DFT results

tetragonal Pb4SnSe5 (space group I4/mmm) by GFN1-xTB (tight binding) → shear modulus (Hill average) 47.11 GPa, Young's modulus (Hill average) 121.8 GPa, elastic constant C11 164.2 GPa, elastic constant C12 129.2 GPa, elastic constant C13 1.62 GPa, elastic constant C33 288.5 GPa